| Compound | System | Method | Remark | Largest inscribed sphere radius at 21% strain, with atoms treated as points [angstrom] | Largest shear offset between neighbouring atoms at 21% strain [angstrom] |
|---|---|---|---|---|---|
| substitutional Bi solute at the (221)[1-10] Σ9 symmetric tilt grain boundary of fcc Cu | one Bi atom per 0.39 nm² of boundary, pulled along its normal at 0 K with the lateral lattice held, 80-site bicrystal 5.1 Å across at its narrowest with boundaries 12 Å apart, strain counted from the clean bicrystal's length | r²SCAN | not fully relaxed | 3.7 | 4.1 |